compound & space group & case & theory & remark & IP [eV] \\
\hline
TiLiRb2Cl6(10-10) slab & P-3m1 & d_slab = 18.1 Å & r2SCAN meta-GGA & - & 4.02 \\
Pb3MgS4(10-10) slab & R-3m & d_slab = 3.5 Å & DFT-LDA & - & 4.45 \\
In5NP4(11-20) slab & R3m & d_slab = 8.1 Å & vdW-DF3-opt2 & - & 5.44 \\
Zn2MgTe3(110) slab & C2221 & d_slab = 11.8 Å & HLE16 & - & 6.98 \\
SiSbSe3 & R-3 & freestanding sheet, number of layers: 2 & rVV10 & - & 5.43 \\
Cu2SiSSe2(100) slab & Cmc21 & d_slab = 5.7 Å & r2SCAN meta-GGA & - & 5.17 \\
GaIn2TeSe2 & Cm & freestanding sheet, 1-layer-thick film & HSE06+D3 & doubtful & 5.98 \\
BiAs3Se6(100) slab & P21/m & d_slab = 21.9 Å & HISS & - & 5.72 \\
MgHg2Zn2Te5 & Imm2 & (100) surface, 8.9 Å film & DFT (PBEsol) & - & 5.06 \\
Ga2In2N3As(11-20) slab & R3m & d_slab = 3.5 Å & HSE06 hybrid DFT & doubtful: this k-mesh is coarse for a metal & 6.05 \\
orthorhombic TlO4Cl(001) slab & Pnma & d_slab = 11.2 Å & DFT (PBEsol) & - & 7.40 \\
Sn4GeSSe9 & Cm & sheet, 1 layer & optB88-vdW & doubtful & 6.08 \\
HgCd2SSe2(110) slab & Cmc21 & d_slab = 12.8 Å & rev-vdW-DF2 & - & 5.83 \\
Al2BP2As & P3m1 & (11-20) surface, 9.2 Å film & TM & - & 5.17 \\
RbSb & P212121 & (001) surface, 12.7 Å film & r2SCAN+rVV10 & - & 2.29 \\
MgRb2HF3(100) slab & Immm & d_slab = 4.0 Å & HSE06 hybrid DFT & - & 5.14 \\
GeHfO3(11-20) slab & R3m & d_slab = 8.6 Å & DFT (PBEsol) & - & 5.83 \\
wolframite-type ScNbO4 & P2/c & (010) surface, 5.7 Å film & DFT-LDA & - & 7.96 \\
HgCdTe2(110) slab & I-42d & d_slab = 11.5 Å & BLYP & - & 4.78 \\
Zn2HgMg2Se5(11-20) slab & R3m & d_slab = 8.3 Å & DFT (PBEsol) & - & 5.77 \\
CdI2-type CoBr2 & - & freestanding sheet, number of layers: 4 & LDA+U & - & 6.72 \\
Ga2BN3(100) slab & Imm2 & d_slab = 8.8 Å & HSE06 hybrid DFT & - & 6.08 \\
Sc2Sb2Se3Te3 & Cm & freestanding sheet, 1-layer-thick film & rVV10 & doubtful & 5.00 \\
Mo2Se3Te & - & freestanding sheet & vdW-DF2 & doubtful & 5.77 \\